Computed values

crystal; space group; case; theory; remark; result; experiment
hexagonal titanium tungsten nitride (TiWN₂); P6₃/mmc; (101̄0) surface plane; DFT-PBEsol; -; E_vac − EF 3.93 eV; -
TiSiAs; P4/nmm; -; DFT-r2SCAN; -; volume 15.7 Å3/atom; -
tetragonal intermetallic Pd₂Zn (001) surface; I4/mmm; -; DFT (LDA); -; E_vac − EF 5.30 eV; -
tetragonal tantalum aluminum antimonide (Ta₅AlSb₂); I4/mcm; -; r²SCAN+rVV10; -; E_f -0.20 eV atom⁻¹; -
NiAs-type MgSe; -; -; DFT-r2SCAN; -; "ρ_calc 4.17 g/cm³; ΔE vs. competing phases 24 meV atom⁻¹; cohesion energy 3.57 eV atom⁻¹"; "MgSe (phase not stated): cohesive energy = 662 kJ/mol, or 3.43 eV per atom (heats of formation); MgSe (rock salt, Fm-3m): density = 4.21 g/cm³"
orthorhombic barium tin germanide (BaSnGe); Pnma; (001) surface plane; DFT-r2SCAN; -; surface formation energy 0.39 J/m²; -
tetragonal TaO₅P; -; temperature: 300; r²SCAN+rVV10; -; κL,c(300 K) from DFT (r2SCAN) + phonon BTE 10.31 W/(m K); -
trigonal Sn₃AsTe₂ (011̄1) surface; P3̄m1; -; DFT-PBEsol; -; E_vac − EF 4.55 eV; -
Ge2Te3; R-3m; (01-18) surface; DFT-r2SCAN; -; surface formation energy 0.17 J/m²; -
rhombohedral yttrium indium sulfide (YInS₂); R3̄m; -; TASK; -; calculated difference between the minimum direct gap and the fundamental gap with the TASK functional 1.03 eV; -
chalcopyrite ZnSiP2; I-42d; -; DFT-r2SCAN; -; magnetic moment per atom 0.00 μB per atom; -
monoclinic hafnium zirconium nitride (HfZr₂N₄); C2/m; (001) surface plane; DFT-r2SCAN; -; surface formation energy 1.62 J/m²; -
tetragonal manganese titanium nitride (MnTiN₂); I4̄2d; -; DFT-r2SCAN; -; "shear modulus μ 61 GPa; Young's modulus E 162 GPa"; -
ZnCl2; Ibam; -; r²SCAN+rVV10; -; "shear modulus μ 5 GPa; Young's modulus E 14 GPa"; -
hexagonal NbTi₂CN₂; P6₃mc; -; DFT-r2SCAN; -; "ρ_calc 6.28 g/cm³; ΔE vs. competing phases 35 meV atom⁻¹; cohesion energy 6.97 eV atom⁻¹; electronic density of states at the Fermi level N(EF) 0.51 per eV per atom"; -
orthorhombic cadmium tin oxide (CdSn₂O₅); Cmcm; wavelength: 355, thickness: 2000, diameter: 50, bias: 3, gap: HSE06, bands: semilocal; AMSET (on r²SCAN's bands); -; "electron drift mobility in the photodiode 215.5 cm² V⁻¹ s⁻¹; μp in the photodiode 11.7 cm² V⁻¹ s⁻¹"; -
Sc4Se5S; C2/m; -; DFT-r2SCAN; -; "phonon MFP at 50% of cumulative κL at 300 K from the Boltzmann transport equation with r2SCAN 29.9 nm; relative weight of four-phonon processes in the scattering of heat-conducting phonons at 300 K (r2SCAN Boltzmann transport) 7.2 %; proportion of κ_lat remaining with grain-boundary scattering in 50 nm grains at 300 K (r²SCAN meta-GGA) 59 %"; -
Hf2B3; Cmcm; -; r²SCAN+rVV10; -; E_f -0.98 eV atom⁻¹; -
Zn2TeS; I-42d; -; r²SCANh; -; E_f -0.79 eV atom⁻¹; -
Ca7Pd3O12; C2; gap: HSE06, wavelength: 193, period: 100, width: 30, height: 150; an index that was given by hand; with an index that was given by hand; "wire-grid transmission for the passed polarisation at 193 nm 28 %; film RI at 193 nm 2.21; k_film(193 nm) 1.16"; -
cubic zirconium selenide (ZrSe₂); Fd3̄m; -; r²SCAN+rVV10; -; calculated energy gap 0.24 eV; ZrSe2 (P-3m1): band gap = 1.2 eV
monoclinic barium magnesium platinum oxide (BaMgPt₂O₆); C2/m; -; DFT-r2SCAN; -; magnetic moment per atom 0.00 μB per atom; -
cubic intermetallic PtInGa; F4̄3m; -; DFT-r2SCAN; -; "ρ_calc 10.62 g/cm³; ΔE vs. competing phases 56 meV atom⁻¹; cohesion energy 4.20 eV atom⁻¹; electronic density of states at the Fermi level N(EF) 0.37 per eV per atom"; -
monoclinic GaPt₃Ti₃GeSi; Cm; -; linear response in r²SCAN; -; electron-phonon mass enhancement parameter λ 0.29; -
orthorhombic hafnium tungsten nitride (HfW₂N₄); Pnnm; -; DFT-r2SCAN; -; "shear modulus μ 191 GPa; Young's modulus E 466 GPa"; -
orthorhombic magnesium niobium oxide (MgNb₂O₄); Pmma; -; DFT-HSE06; -; "calculated minimum direct band gap 2.13 eV; calculated band gap including spin-orbit coupling 2.00 eV"; -
cubic scandium zirconium nitride (Sc₁₉Zr₈N₂₆); Fm3̄m; -; DFT-r2SCAN; -; "lowest of the three principal plasma energies 4.37 eV; ratio of the second-largest to the largest principal plasma energy 1; planar-surface αs 46 %; daylight transmittance at a film thickness of 200 nm 6 %; Q_LSP (−ε′/ε″) at 555 nm 0.00; 555 nm reflectivity 10 %"; -
monoclinic ZnCuAgSiTe₄; Pc; -; r²SCANh; -; magnetic moment per atom 0.00 μB per atom; -
hexagonal IrSCl; P6₃mc; -; vdW-DF-cx; -; "ρ_calc 7.34 g/cm³; ΔE vs. competing phases 62 meV atom⁻¹"; -
cubic intermetallic Ag₃Sn; Fm3̄m; -; G0W0 from r²SCAN; -; "G0W0 electron lifetime at 2 eV 21.0 fs; G0W0 electron inelastic mean free path at 2 eV 21.0 nm; G0W0 electron inelastic mean free path at 5 eV 4.4 nm; inelastic lifetime τ of 2 eV holes in the G0W0 approximation 13.5 fs; hole λ_inel (2 eV, G₀W₀) 13.9 nm"; -
orthorhombic LaBO₃; Pmma; -; DFT-HSE06; -; calculated energy gap 6.19 eV; -
trigonal Hf₄In₂Na₃N₈F; P3̄m1; temperature: 300; DFT-HSE06; -; "BTE-calculated κ_latt in the direction of easiest heat flow at 300 K (DFT-HSE06) 13.47 W/(m K); mean phonon thermal conductivity κph at 300 K for isotopically pure material (Boltzmann transport, HSE06) 9.72 W/(m K); fraction of the scattering of heat-carrying phonons arising from four-phonon (4ph) processes in an HSE06 Boltzmann transport calculation at 300 K 9.2 %; phonon MFP at 50% of cumulative κL at 300 K from the HSE06 Boltzmann transport equation 17.8 nm; a-axis lattice thermal conductivity at 300 K (BTE, HSE06) 13.47 W/(m K); lattice thermal conductivity along the b axis at 300 K from the Boltzmann transport equation with HSE06 13.47 W/(m K)"; -